Formula	System	Functional	Remark	ΔVL on adsorption with respect to the adsorbate-free substrate [eV]
α-cristobalite SiO2(101) surface with 4.9 single silanol groups per nm²	adsorbed product of the step O-HfCl3* + MeNH2 → O-HfCl2(NHMe)* + HCl (earlier: HfCl4 binds at O-H and loses Cl as HCl), coverage 0.61 per nm²	r²SCAN on r²SCAN+rVV10 geometries	the product may have lower forms	0.12